Computed values

PET-OMAD-S (machine-learned potential) run on Sc2GaAl3N6 (C2/m, #12), C2/m order with 43% unlike pairs finished: energy relative to the C2/m ordering with 57% unlike pairs = -20.93 meV per atom